Computed values

## subsurface interstitial S under the Al-terminated Al3Ta(110) surface, 1.4 S atoms/nm², most stable site 2.15 to 5 Å deep
r2SCAN+rVV10 on rescaled rev-vdW-DF2 geometries results
remark: the same calculation in rev-vdW-DF2 missed its lab check on pure metals; metastable, as a structure with a displaced host atom lies over 1 eV lower
absorption energy (S taken from gaseous H2S minus H2, negative if exothermic): 3.97 eV
energy relative to S on the surface: 5.90 eV

## subsurface interstitial C under the Al-terminated γ-TiAl(110) surface, indices of the four-atom cell, 1.5 C atoms/nm², most stable site 2.15 to 5 Å deep
rev-vdW-DF2 results
remark: this method missed its lab check on pure metals
absorption energy (C taken from gaseous CH4 minus 2 H2, negative if exothermic): 0.46 eV
energy relative to C on the surface: -0.77 eV

## interstitial B in the Cu(110) subsurface, B coverage of 1.8 atoms/nm², most favorable site 2.15 to 4.3 Å beneath the surface
RPBE on rescaled rev-vdW-DF2 geometries results
remark: the same calculation in rev-vdW-DF2 missed its lab check on pure metals
absorption energy (B taken from gaseous BH3 minus 3/2 H2, negative if exothermic): 0.74 eV
energy relative to B on the surface: 0.37 eV

## interstitial carbon just below the Si/Ti-terminated (0001) surface of Ti₅Si₃, C coverage of 2.1 atoms/nm², most favorable site 2.15 to 4.3 Å beneath the surface
rev-vdW-DF2 results
remark: this method missed its lab check on pure metals
absorption energy (C taken from gaseous CH4 minus 2 H2, negative if exothermic): -1.25 eV
energy relative to C on the surface: -2.07 eV